Simulation summary

ordered Cs₀.₄Na₀.₆H (C2/m, monoclinic); r2SCAN; electron mass parallel to the b-axis: 0.50 m₀; electron effective mass at 4° from c*: 0.55 m₀; electron m* at 4° relative to the a axis: 0.73 m₀
Li₃Ru₂O₆ (C2/m, monoclinic); r²SCAN shifted to the HSE06 gap; 589 nm refractive index along an indicatrix axis inclined at 36° to a: 0.14; index of refraction at 589 nm almost perpendicular to the ab-plane: 2.51; principal refractive index at 589 nm (36° from b): 3.89